compound, theory, B-N bond length to the leaving ligand in the reactant [Å], total WMBO to the leaving ligand, relaxed force constant (1/compliance constant) of the scissile bond [N/m], q_Bader(leaving ligand) in the reactant [e], "bond snapping energy (electronic, unrelaxed fragments) [kJ/mol]"
gas-phase reaction BCl2(NEt2) → BCl2 + NEt2, PBE0-D3(BJ), 1.385, 1.33, 673, -0.67, 547